We ran DFT (LDA) on D019 Ir3W (P6_3/mmc) and found that its mean density of states in a window of roughly ±0.2 eV centred on E_F is 0.541 states/eV per atom. When Nb2Ru3Ti3 (Cmmm) (applied [010]–[100] shear of +3%) is calculated with DFT-r2SCAN, the mean density of states in a window of roughly ±0.2 eV centred on E_F is 0.704 states/eV per atom, the strain energy per atom is 2.887 meV per atom and the τ is 2.025 GPa. When As2CrMo (Pmc2_1) (4 GPa) is calculated with r2SCAN-L, the mean density of states in a window of roughly ±0.2 eV centred on E_F is 0.779 states/eV per atom. When MoPd4 (I4/m) (under biaxial strain of +1% in the (001) plane) is calculated with vdW-DF3-opt2, the mean density of states in a window of roughly ±0.2 eV centred on E_F is 0.826 states/eV per atom. When SiZr2 (I4/mcm) (uniaxial [001] strain of +1.5%, laterally clamped) is calculated with rMS-RPBEl, the mean density of states in a window of roughly ±0.2 eV centred on E_F is 0.564 states/eV per atom, the strain energy per atom is 3.235 meV per atom and the applied uniaxial stress (σ > 0 for tension) is 3.448 GPa. We ran MN15-L on CoFe3Si4 (R3) and found that its mean density of states in a window of roughly ±0.2 eV centred on E_F is 0.414 states/eV per atom, its spin polarization near the Fermi level is -38.27 % and its largest local magnetic moment (spin contribution) is 1.504 μB. When Ti4MnPd3 (P4/mmm) is calculated with LDA (VWN), the mean density of states in a window of roughly ±0.2 eV centred on E_F is 1.089 states/eV per atom. We ran HLE17 on Cd2PbSeTe2 (I4/mmm) and found that its mean density of states in a window of roughly ±0.2 eV centred on E_F is 0.185 states/eV per atom. When Pd3Co2In2 (C2/m) (+1.5% biaxial strain in the (100) plane) is calculated with DFT-PBEsol (remark: doubtful: the average over energy may be far from the value at the Fermi level itself, and can even change the other way), the mean density of states in a window of roughly ±0.2 eV centred on E_F is 0.882 states/eV per atom. When GePd3RuSi3 (R3) is calculated with DFT (LDA), the mean density of states in a window of roughly ±0.2 eV centred on E_F is 0.437 states/eV per atom. We ran DFT-PBEsol on InO6Sr2W (Fm-3m) (remark: doubtful: the average over energy may be far from the value at the Fermi level itself, and can even change the other way) and found that its mean density of states in a window of roughly ±0.2 eV centred on E_F is 0.732 states/eV per atom. We ran DFT-r2SCAN on YPt7 (Fm-3m) (on the lattice of ScPt7) (remark: doubtful) and found that its mean density of states in a window of roughly ±0.2 eV centred on E_F is 0.905 states/eV per atom.